At the r2SCAN meta-GGA level, F on O's site next to a vacancy of O in ZrSiO4 (I41/amd) (charge +3, atom: F with 2 Zr at 2.11 to 2.22 Å and 2 O at 2.43 to 2.54 Å, part of the defect) shows a Bader charge of F (ground state) of -0.76 e. According to DD-PBE0 on HSE06 geometries, an arsenic-on-gallium antisite next to a gallium-on-arsenic antisite in zincblende GaAs (F-43m) (charge -1, spin 1/2, about C3v symmetry, nucleus: Ga with 4 As at 2.45 to 2.46 Å, 9.32 Å from the atom with the most spin) (remark: this charge is never the stable one; rough, as it's sensitive to the k-mesh; the isotropic part lacks core polarization) has an isotropic ⁶⁹Ga hyperfine coupling a of 19.1 MHz and an axial ⁶⁹Ga hyperfine coupling b (A∥ = a + 2b) of 0.21 MHz.